According to r2SCAN meta-GGA, an O atom (bonded to 1 Ga and 2 Zn; 3.73 Å from the defect) at an O vacancy (charge +2; the missing O was bonded to 2 In and 1 Zn; nearest metals In at 2.2 Å, In at 2.4 Å, Zn at 2.6 Å, Zn at 3.7 Å and Zn at 3.7 Å) in low-density amorphous InGaZnO₄ (5.53 g/cm³) (remark: such values missed their lab check; a learned potential made the glass) has a NQCC C_Q for ¹⁷O of 5.20 MHz and an electric field gradient asymmetry parameter of 0.29.

According to r2SCAN meta-GGA, an O atom (bonded to 3 Ga; 2.96 Å from the defect) at an O vacancy (charge +2; the missing O was bonded to 3 Ga; nearest metals Ga at 2.1 Å, Ga at 2.1 Å, Ga at 2.3 Å, Ga at 2.7 Å and Ga at 3.1 Å) in amorphous Ga₂O₃ (a-Ga₂O₃) (remark: such values missed their lab check; a learned potential made the glass) has a NQCC C_Q for ¹⁷O of 6.08 MHz and an electric field gradient asymmetry parameter of 0.68.

According to HSE06 on r2SCAN geometries, an O atom (bonded to 3 In; to 3 In and 1 Zn without the defect; 2.70 Å from the defect) at an O vacancy (charge +2; the missing O was bonded to 2 In and 1 Zn; nearest metals Zn at 2.0 Å, In at 2.4 Å, In at 2.6 Å, In at 3.1 Å and Zn at 3.1 Å) in non-crystalline In–Ga–Zn oxide with [In]:[Ga]:[Zn] = 4:2:3 (remark: such values missed their lab check; a learned potential made the glass) has a NQCC C_Q for ¹⁷O of 4.06 MHz.

According to LAK on r2SCAN geometries, an O atom (bonded to 2 Ga and 2 Zn; 3.52 Å from the defect) at interstitial H (charge +1; as a hydroxyl; nearest metals Ga at 2.3 Å, In at 2.4 Å, Ga at 2.5 Å, Ga at 2.8 Å and In at 3.0 Å) in non-crystalline In–Ga–Zn oxide with [In]:[Ga]:[Zn] = 2:1:1 (remark: such values missed their lab check; a learned potential made the glass; the sign means little, as η is near 1) has a NQCC C_Q for ¹⁷O of -2.83 MHz.

According to LAK on r2SCAN geometries, an O atom (bonded to 1 In, 1 Ga and 1 Zn; 3.07 Å from the defect) at an O vacancy holding one H (charge -1; as H on metal; the missing O was bonded to 1 In, 1 Ga and 2 Zn; nearest metals Ga at 1.9 Å, Zn at 2.0 Å, Zn at 2.3 Å, In at 2.9 Å and Zn at 3.5 Å) in non-crystalline In–Ga–Zn oxide with [In]:[Ga]:[Zn] = 1:3:6 (remark: such values missed their lab check; a learned potential made the glass; it may ionize in a larger cell; metals trap two of the electrons, and in HSE06 such forms are almost never as stable as charge +1) has a NQCC C_Q for ¹⁷O of 4.27 MHz.

At the LAK on r2SCAN geometries level, an O atom (bonded to 3 Ga; 2.86 Å from the defect) at an O vacancy holding one H (charge +1; as H on metal; the missing O was bonded to 1 In and 3 Ga; nearest metals Ga at 2.0 Å, In at 2.3 Å, Ga at 2.4 Å, Ga at 2.9 Å and In at 3.6 Å) in amorphous In-Ga oxide (In:Ga = 1:5) (remark: such values missed their lab check; a learned potential made the glass) shows a NQCC C_Q for ¹⁷O of 5.41 MHz.

According to HSE06 on r2SCAN geometries, an O atom (bonded to 1 In, 1 Ga and 1 Zn; 3.30 Å from the defect) at an O vacancy holding one H (charge -1; as H on metal; the missing O was bonded to 2 In and 2 Zn; nearest metals Zn at 2.0 Å, In at 2.3 Å, In at 2.4 Å, Ga at 2.5 Å and Zn at 2.6 Å) in non-crystalline In–Ga–Zn oxide with [In]:[Ga]:[Zn] = 3:1:1 (remark: such values missed their lab check; a learned potential made the glass; it may ionize in a larger cell; metals trap two of the electrons, and in HSE06 such forms are almost never as stable as charge +1) has a NQCC C_Q for ¹⁷O of 4.36 MHz.